DFT results

Task: estimate the rev-vdW-DF2 result for Ta(C2H4)Br4* on Al-terminated Al3Ta(110).
Answer: shortest adsorbate-to-substrate Ta–Al bond distance 2.92 angstrom, shortest bond from adsorbate Ta to surface Ta 3.09 angstrom, shortest adsorbate-to-substrate Br–Al bond distance 2.41 angstrom, shortest adsorbate-to-substrate C–Al bond distance 2.24 angstrom, longest Ta-Br bond length in the adsorbate 2.88 angstrom and longest Ta-C bond length in the adsorbate 2.28 angstrom